DFT results

Compound  Space group  Case  Theory  Remark  Result
amorphous In-Ga-Zn oxide (In:Ga:Zn = 2:3:1)  -  23 O atoms (those within 4 Å of the defect) at an O vacancy with one H 6.0 Å away (charge -1; as H on metal; the missing O was bonded to 1 In and 2 Ga; the metals nearest to the vacant site are In at 2.0 Å, Zn at 2.3 Å, Ga at 2.5 Å, Ga at 3.0 Å and In at 3.1 Å)  r²SCAN  not checked against measurements; a learned potential made the glass; it may ionize in a larger cell; metals trap two of the electrons, and in HSE06 such forms are almost never as stable as charge +1; without the cell's charged background, about 0.2 eV higher per unit of positive charge  mean initial-state O 1s binding-energy shift (relative to the same atoms without the defect) 0.02 eV
InGaZnO4  No. 10  W replacing In paired with Li replacing Zn, Ga and Zn ordered in rows, charge +1, spin 1/2, on the In site with 6 O at a mean 2.19 Å, about C1 symmetry, nucleus: O with 1 W at 2.04 Å, 1 Zn at 2.05 Å and 2 In at 2.19 to 2.24 Å, 2.04 Å from the atom with the most spin  r²SCAN on HSE06 geometries  sensitive to the k-mesh; in a test radical the isotropic part was over 25% off the all-electron value  isotropic ¹⁷O hyperfine coupling a -12.1 MHz; axial ¹⁷O hyperfine coupling b (A∥ = a + 2b) -4.41 MHz
amorphous multicomponent oxide with In, Ga and Zn cations in a mole ratio of 1:4:1  -  O atom (bonded to 2 Ga and 1 Zn; 3.16 Å from the defect) at interstitial H (charge -1; as H on metal; nearest metals Zn at 1.6 Å, Ga at 1.8 Å, Ga at 2.4 Å, Ga at 2.8 Å and Ga at 2.9 Å)  HSE06 on r²SCAN geometries  such values missed their lab check; a learned potential made the glass; usually not the lowest form at this charge; includes a lasting rearrangement of the glass  quadrupole coupling C_Q of ¹⁷O 4.72 MHz
amorphous multicomponent oxide with In, Ga and Zn cations in a mole ratio of 2:1:3  -  O atom (neighbours Zn at 2.01 Å (which has 4 O), In at 2.19 Å (6 O), In at 2.21 Å (6 O), In at 2.23 Å (6 O)), no defects, quench #1, broadening = 1 eV, energy calibrated to expt. ZnO peak  r²SCAN with a full core hole  not checked against measurements; a learned potential made the glass  peak cross-section of the O K-edge absorption (1st of 3 peaks) 1.06 Mb; peak cross-section of the O K-edge absorption (2nd of 3 peaks) 0.93 Mb; peak cross-section of the O K-edge absorption (3rd of 3 peaks) 0.77 Mb
wurtzite ZnO  P63mc  Ga on Zn's site next to N on O's site, charge +1, spin 1/2, about Cs symmetry, nucleus: Zn with 3 O at 1.96 to 1.99 Å and 1 N at 2.00 Å, 2.0 Å from the atom with the most spin, mean of 2 alike  HSE06  -  quadrupole coupling eQVzz/h of ⁶⁷Zn 7.86 MHz; field-gradient asymmetry η 0.78; net spin on the atom (in its Voronoi cell) 0.018 electrons; net s spin on the atom (in its PAW sphere) -0.004 electrons; net d spin on the atom (in its PAW sphere) 0.021 electrons
beta-Ga2O3  -  Ag replacing Ga, charge -1, spin 1/2, on the Ga site with 6 O at a mean 2.00 Å, about C1 symmetry, nucleus: Ga with 4 O at 1.81 to 1.87 Å, 3.29 Å from the atom with the most spin  HSE06  the isotropic part lacks core polarization  isotropic ⁶⁹Ga hyperfine coupling a -12.8 MHz; axial ⁶⁹Ga hyperfine coupling b (A∥ = a + 2b) 1.11 MHz
the second transition state in the aqueous cleavage of the Si-N bond of Si(OH)3-NH2 (a cluster model of silicon nitride) by HF2⁻  -  6 further explicit waters, etchant at 1 mol/L, associative path; at this point: Si-N breaks  ωB97M-V/SMD//B3LYP-D4  -  Si-N Wiberg bond order (bond to the leaving group) 0.05; intrinsic atomic orbital charge on the central Si 1.97 e; intrinsic atomic orbital charge on the leaving N -0.86 e
HfZrO4  No. 7  Ti replacing Hf paired with C replacing O, polar orthorhombic phase, Hf and Zr in alternate (001) planes, charge -1, spin 1/2, on the O site with 2 Hf and 1 Zr at a mean 2.11 Å, about C1 symmetry, nucleus: O with 1 Hf at 2.07 Å, 2 Zr at 2.08 to 2.19 Å and 1 Ti at 2.42 Å, 2.79 Å from the atom with the most spin  HSE06  this charge is never the stable one  net p spin on the atom (in its PAW sphere) 0.021 electrons
reaction Ni(CH2CHCH2)(Cp)* → Ni(cyclo[CCHCHCHCH])(CH2CHCH2)* + H* on Ni/Si-terminated NiSi(111) precovered with 3.5 CH3 per nm²  -  1.16 nm² surface supercell  r²SCAN+rVV10//rev-vdW-DF2  the same calculation in rev-vdW-DF2 missed its lab check on clean surfaces' barriers; the layer rearranges into a higher form than its reference, and a lower one may exist; the barrier may be far too high, as the path may not begin at the reactant's lowest pose  activation barrier from the adsorbed reactant 1.27 eV
AlN  -  Sb replacing N, charge +1, spin 1/2, about C3v symmetry, nucleus: Al with 4 N at 1.87 to 2.12 Å, 1 Sb at 2.55 Å and 3 Al at 2.61 Å, 2.55 Å from the atom with the most spin  HSE06  the isotropic part lacks core polarization  isotropic ²⁷Al hyperfine coupling a -27.8 MHz; axial ²⁷Al hyperfine coupling b (A∥ = a + 2b) 8.72 MHz
α-Al2O3  No. 167  Ru replacing Al, charge 0, spin 1/2, about C3 symmetry, nucleus: O with 4 Al at 1.84 to 1.99 Å, 4.38 Å from the atom with the most spin, mean of 3 alike  PBEsol on HSE06 geometries  -  isotropic ¹⁷O hyperfine coupling a -1.59 MHz; axial ¹⁷O hyperfine coupling b (A∥ = a + 2b) -0.47 MHz; quadrupole coupling eQVzz/h of ¹⁷O 2.11 MHz; net spin on the atom (in its Voronoi cell) 0.002 electrons
diffusion of the interstitial H along the coincidence interface of IrAl(110) with O-terminated α-quartz SiO2(0001)  -  10:6 coincidence cell, rotation angle 0°, SiO2 strained by 1.4% and -0.6%  r²SCAN  this method missed its lab check; an idealized interface  migration barrier (along [001]) 1.34 eV; migration barrier (along [1-10]) 1.00 eV; migration barrier in the easiest direction minus the bulk's 0.43 eV; migration barrier in the easiest direction minus the bulk's, plus the segregation energy -2.29 eV
elementary step RhCl(PF3)2* + Si* → Rh(PF3)2* + SiCl* on Rh(100)  -  -  rev-vdW-DF2  this method puts whole depositions too far uphill; a bond is so stretched that an adsorbate may be little more than its pieces; a ligand is bound by another atom than usual  reaction energy (each species adsorbed separately) -0.11 eV
aqueous-phase reaction SiF3-Si(SiH3)2GeH3 + F⁻ (Si–Si cleavage, SiGe cluster model)  -  associative alternative to the lowest reaction path identified, at 1 M etchant with 3 more explicit waters  LC-ωPBE-D3(BJ)/SMD//B3LYP-D4  this method missed its lab check; rough, as a constrained structure stands in for a saddle  Gibbs energy barrier at 25 °C (largest rise from the reactants or any minimum reached first) 66.1 kJ/mol
α-cristobalite SiO2(101) with a single-silanol surface concentration of 4.9 × 10¹⁴ cm⁻²  -  reaction Ge-O-H* + ZrCl4 → Ge-O-ZrCl3* + HCl (next cycle's ligand exchange; following O-H* + GeCl4 → O-GeCl3* + HCl and then O-GeCl3* + H2O → O-GeCl2(OH)* + HCl and then O-GeCl2(OH)* + H2O → O-GeCl(OH)2* + HCl and then O-GeCl(OH)2* + H2O → O-Ge(OH)3* + HCl; the grafted Ge is bonded to one O of the surface), 1.63 nm² surface cell  transition-state theory on HSE06-D3(BJ)//r²SCAN+rVV10 with a ωB97M-V cluster correction  r2SCAN+rVV10 missed its lab check on barriers; a lower path may exist; the products lie above the transition state  log10 of the rate constant of crossing the barrier in s⁻¹ (from the adsorbed state, 100 °C) -0.9; log10 of the rate constant of crossing the barrier in s⁻¹ (from the adsorbed state, 200 °C) 2.0; log10 of the rate constant of crossing the barrier in s⁻¹ (from the adsorbed state, 300 °C) 3.8; log10 of the rate constant of crossing the barrier in s⁻¹ (from the adsorbed state, 400 °C) 5.1
GaN  P63mc  recoiling N atom, wurtzite structure, bonded to 4 Ga, 192-atom cell at 0 K, kicked along [-0.79 -0.21 1 -0.34], 40° from pointing at a bonded neighbour, on a line that passes 1.2 Å from the Ga atom 1.5 Å ahead, one trajectory after a recoil of 42.8 eV  HSE06 on r²SCAN geometries  not checked against measurements  potential energy over the perfect crystal's (at the trajectory's highest frame) 32.91 eV
solid Bi(C15H39N4Si3) (C15H39N4Si3 has SMILES C[Si](C)(C)[N-]CCN(CC[N-][Si](C)(C)C)CC[N-][Si](C)(C)C)  -  2 formula units per primitive cell of the R-3 molecular crystal  PBE0-D4//rev-vdW-DF2  the same calculation in rev-vdW-DF2 missed its lab check on differences between like compounds  static sublimation energy (no vibrations) 124.2 kJ/mol; sublimation enthalpy at 298 K 120.4 kJ/mol; D4 dispersion part of the static sublimation energy 149.0 kJ/mol
RuAl  Pm-3m  free-standing 1.12 nm thick (111) film, 13 atomic layers, both faces Al-terminated, with 6.5 F atoms/nm² adsorbed in an ordered layer on the top face, 300 K, current along [1-21]  RPBE on rescaled r²SCAN geometries  not checked against measurements  ballistic conductance per width 10.9 G₀/nm; ballistic conductance per cross-sectional area 0.747 ×10¹⁵ S/m²; ratio to the bulk's ballistic conductance per area 0.561; ratio to the bulk's conductivity (at the same constant relaxation time) 0.283; ratio to the clean film's ballistic conductance (along the same crystal direction) 1.09
wurtzite ZnS with Cd on 41.7% of the cation sites  -  stress-free, one quasi-random Zn28Cd20S48 cell, single domain  PBEsol  not checked against measurements  elastic constant C11 105 GPa; elastic constant C12 55 GPa; elastic constant C13 46 GPa; elastic constant C33 122 GPa; elastic constant C44 22 GPa
the reactant complex of the gas-phase protolysis Sn(CH3O)Cl3 + CH3OH → Sn(CH3O)2Cl2 + HCl  -  singlet  ωB97X-D3(BJ)  -  H-Cl distance (bond that the reaction forms) 3.53 Å; H-Cl Mayer bond order (bond that the reaction forms) 0.00
monoclinic HfO2  No. 14  interstitial O paired with W replacing Hf, charge +1, spin 1/2, about C1 symmetry, nucleus: O with 3 Hf at 2.03 to 2.17 Å, 2.58 Å from the atom with the most spin  PBEsol on HSE06 geometries  this charge is never the stable one  isotropic ¹⁷O hyperfine coupling a -5.41 MHz; axial ¹⁷O hyperfine coupling b (A∥ = a + 2b) -6.05 MHz; net spin on the atom (in its Voronoi cell) 0.037 electrons
C_O-H complex near the a-HfO2/a-InGaZnO4 interface  -  z = 6.7 Å into amorphous InGaZnO4, with z = 0 at interface 1  HISS  one site in one model; the glass itself may hold the carrier; the passivant doesn't stay bonded at the defect; a nearby site is lower; a lower state of another sort isn't counted; includes a wider rearrangement of the stack; an unsure charge correction; the same calculation in HSE06 missed its lab check  transition level above valence band of amorphous InGaZnO4 (+7/-1) 3.21 eV
SrZrO3 perovskite (1 Ga replacing Zr, 1 H interstitial, 8-f.u. cell)  -  lowest-energy configuration found, zero stress, space group P1, pseudocubic axes with a ≤ b ≤ c  PBEsol on r²SCAN+rVV10 geometries  not checked against measurements  mean Born effective charge of H along a 0.85 e; mean Born effective charge of H along b 0.32 e; mean Born effective charge of H along c 0.80 e
Ru  No. 194  defect pair formed by two off-centre Cl-on-Ru substitutionals, 96 sites, pair separation 2.75 Å, site-to-site distance 2.65 Å, zero shared host neighbours, each Cl 4-fold coordinated by Ru  PBEsol on rescaled r²SCAN geometries  the same calculation in r2SCAN missed its lab check on indium's pairs in Cu and Ag; may include binding to the vacancy beside Cl  binding energy (positive if they attract) 0.995 eV
clean m-ZrO2(-111)  -  Co atom (bonded to 5 C and Co; one of 2 alike) of intact adsorbed dicobalt hexacarbonyl tert-butylacetylene, adsorbed at an areal density of 0.75/nm²  r²SCAN ΔSCF on r²SCAN+rVV10 geometries  not checked against measurements; at best metastable, as a reacted form is lower; less sure for a transition metal in a compound  core-level Co 2p3/2 binding-energy shift (relative to Co bonded to 5 C and Co in gaseous CCTBA) -1.38 eV; initial-state part of the Co 2p3/2 shift (relative to Co bonded to 5 C and Co in gaseous CCTBA) -0.49 eV; final-state (screening) part of the Co 2p3/2 shift (relative to Co bonded to 5 C and Co in gaseous CCTBA) -0.89 eV
B substituted at the Ti position in non-crystalline TiB2  -  averaged over sites  PBEsol on r²SCAN geometries  not checked against measurements; a learned potential made the glass; some hops don't start from their lowest state; some hops differ from the host atom's; only 2 sites gave a value; sites were chosen for an easy hop of the host's atom  binding energy to a neighbouring Ti vacancy (positive if they attract) 0.09 eV
oxygen vacancy with incorporated sulfur near the interface between amorphous HfO2 and the amorphous In2O3 beneath it  -  z = 5.4 Å into amorphous HfO2, with z = 0 at interface 1  HISS  one site in one model; one charge is only metastable; the defect moves or rebonds away from this site; includes a wider rearrangement of the stack; an unsure charge correction; its depth differs with its charge; the same calculation in HSE06 missed its lab check  transition level above valence band of amorphous In2O3 (+4/+3) 3.53 eV
uncovered (0001) face of cobalt  -  Si atom (in C5H16NSi2; bonded to N and 3 C) of reacted SiMe3(NHSiMe3) (split into C5H16NSi2 (on Co) and CH3 (on Co)), adsorbed at an areal density of 0.68/nm²  RPBE ΔSCF on r²SCAN+rVV10 geometries  not checked against measurements; other products may be lower  core-level Si 2p3/2 binding-energy shift (relative to Si bonded to N and 3 C in gaseous SiMe3(NHSiMe3), after adding the adsorbate-free surface's work function) -0.35 eV
clean Ni(111) single-crystal surface  -  ordered monolayer of the phosphonic acid C12H24F3O3P (R-PO(OH)2 → RPO3H* + ½ H2, R = 12,12,12-trifluorododecyl), 4.81 × 10¹⁴ molecules/cm², 1 per cell  BEEF-vdW on rev-vdW-DF2 geometries  not checked against measurements  reaction energy per molecule (from the uncoated surface and the gas, negative if favourable) -1.78 eV; work function of the uncoated surface 5.28 eV
(110) surface of diamond covered with hydrogen except at the reaction site  -  reaction H(g) + CH3* → CH4(g) (abstraction by a radical) at a surface C atom, neighbouring C site occupied by H, cell area 1.07 nm²  ωB97M-V//r²SCAN+rVV10  r2SCAN+rVV10 missed its lab check on barriers  activation barrier (from the adsorbed state) 1.13 eV; transition-state energy (relative to the separated reactants) 1.17 eV; reverse barrier (from the adsorbed products) 3.02 eV; overall barrier (largest rise from any state to a later one, desorption included) 1.17 eV
SiH2Cl2 adsorbed on Si-terminated C54-TiSi2(111) precovered with 1.7 C6H6 per nm²  -  1.82 nm² cell  r²SCAN+rVV10//rev-vdW-DF2  the same calculation in rev-vdW-DF2 missed its lab check on clean surfaces; it may split as it lands  adsorption energy (negative if bound) -0.67 eV
Si–N bond cleavage in water of the SiRN model cluster Si(SiH3)3–NHSiH3 by HF2⁻  -  extra explicit waters: 3, etchant: 1 M, mechanism: associative  LC-ωPBE-D3(BJ)/SMD//B3LYP-D4  this method missed its lab check; ωB97M-V's Si-N barriers are far below those from measured etch rates  Gibbs energy barrier at 25 °C (largest rise from the reactants or any minimum reached first) 48.0 kJ/mol; log10 of the Eyring rate per bond in s⁻¹ (25 °C, 1 mol/L of etchant) 4.4